{"formula": "InBiSe2Te", "sg": "R3m", "xc": "r2SCAN+D3(BJ)", "theoretical energy band gap [eV]": 0.53}